Crystal	System	Method	Remark	Mean bond distance of the stretching bonds [Å]
α-cristobalite SiO₂(101) surface with 4.9 single silanol groups per nm²	band of the Si-O stretch of OH bonded to Hf and Si (one mode per cell) at the reacting site after the step O-HfCl3* + glycol → O-HfCl2(OCH2CH2OH)* + HCl (earlier: HfCl4 binds at O-H and loses Cl as HCl), A_cell = 1.6 nm²	rev-vdW-DF2	the product may have lower forms	1.689